Computed values

| Formula | Symmetry | Case | experimental value | Method | Calculated Eg (direct) [eV] |
|---|---|---|---|---|---|
| alpha-sodium metaaluminate | R-3m, No. 166 | - | - | PBE0@PBE | 7.453 |
| villiaumite (sodium fluoride) | - | uniaxial strain ∥ [111]: -1% | unstrained NaF (NaCl structure, Fm-3m): band gap 11.6 eV | GW (G₀W₀@PBE) | 10.56 |